Computed values

HSEsol predicts that ReMoB2 (space group Amm2) has a density of states within about 0.2 eV of the Fermi level of 0.344 states/eV per atom and a mean Fermi velocity of 7.638 10⁵ m/s.
HSE03 predicts that NiRh4 (space group I4/m) (at 5 GPa) has a density of states within about 0.2 eV of the Fermi level of 1.083 states/eV per atom.
r2SCAN meta-GGA predicts that AuBaGe (space group P6_3/mmc) has a density of states within about 0.2 eV of the Fermi level of 0.781 states/eV per atom, a Drude plasma energy (mean over directions) of 4.367 eV, a Drude plasma energy (in the basal plane) of 5.230 eV, a Drude plasma energy (along c) of 1.579 eV, a resistivity times mean free path, ρλ (mean over directions) of 15.75 10⁻¹⁶ Ω m² and a resistivity times mean free path, ρλ (in the basal plane) of 11.50 10⁻¹⁶ Ω m².
r2SCAN meta-GGA predicts that NiSn (space group Cmcm) has a density of states within about 0.2 eV of the Fermi level of 0.463 states/eV per atom and a mean Fermi velocity of 6.639 10⁵ m/s.
HSE12s predicts that Cu3Y2Si (space group R-3m) has a density of states within about 0.2 eV of the Fermi level of 0.499 states/eV per atom.
HSE06 hybrid DFT predicts that C54 TiSi2 (space group Fddd) (ε_[100] = +2.4%, uniaxial) has a density of states within about 0.2 eV of the Fermi level of 0.268 states/eV per atom, an energy relative to the unstrained cell of 7.240 meV/atom and a uniaxial stress, positive in tension of 6.953 GPa.
HSE03 gives Ga4NAs3 (space group Amm2) a density of states within about 0.2 eV of the Fermi level of 0.077 states/eV per atom.
HISS predicts that Ni2BaAs2 (space group I4/mmm) (lattice fixed to that of BaRu2As2) has a density of states within about 0.2 eV of the Fermi level of 0.532 states/eV per atom.
r2SCAN meta-GGA predicts that Bi2Ca (space group P2_1/m) (lattice fixed to that of CaSb2) (remark: doubtful: a control may not isolate what it is meant to, or may not be quite as described) has a density of states within about 0.2 eV of the Fermi level of 0.287 states/eV per atom.
r2SCAN meta-GGA predicts that Ni3In2Ge (space group P6/mmm) has a density of states within about 0.2 eV of the Fermi level of 0.538 states/eV per atom.
r2SCAN+SOC gives LaScGa2 (space group P4/mmm) (+1% uniaxial strain along [001], other dimensions held) a density of states within about 0.2 eV of the Fermi level of 0.562 states/eV per atom, a mean Fermi velocity of 4.099 10⁵ m/s, an energy relative to the unstrained cell of 0.803 meV/atom and a uniaxial stress, positive in tension of 1.183 GPa.
optB88-vdW gives PbTiZrO2 (space group Cmcm) a density of states within about 0.2 eV of the Fermi level of 0.623 states/eV per atom, a spin polarisation near the Fermi level of 32.74 % and a largest spin moment on one atom of 0.591 μB.